Computed values

[SevenNet-l3i5 (machine-learned potential)] CoAg in P-6m2, (11-20) surface, 7.9 Å film: surface energy = 0.9 J/m²
[DFT (LDA)] B19 WIr in Pmma, (100) surface, 6.7 Å film (remark: doubtful: it includes the strain energy of another functional's geometry): surface energy = 3.6 J/m²